According to LAK, L12 Ag3Mg (remark: not checked against measurements) has a ρ₀λ figure of merit in the constant-mean-free-path approximation of 8.62 ×10⁻¹⁶ Ω m².